Simulation summary

According to RPBE, a (010) slab of NbMo (~9 Å thick ({110} of the parent cubic lattice)) has a N(E) within ~0.2 eV of E_F of 0.958 states/eV per atom.
At the PBE+D3(BJ) level, the (111) surface of L12 AuCu3 (Pm-3m) (8.7 Å film) (remark: doubtful) shows a N(E) within ~0.2 eV of E_F of 0.212 states/eV per atom.
According to PBEsol, the (0001) surface of hcp Co (P63/mmc) (9.9 Å film) has a N(E) within ~0.2 eV of E_F of 0.945 states/eV per atom, a spin polarisation in the vicinity of the Fermi level of -66.82 % and a maximum spin magnetic moment on a single atom of 1.663 μ_B.
At the rev-vdW-DF2 level, the (0 0 1) face of PdNiSi2 (P21/m) (thickness t = 11.7 Å) (remark: doubtful: the k-mesh, or the interpolation on it, may be too coarse) shows a N(E) within ~0.2 eV of E_F of 0.410 states/eV per atom.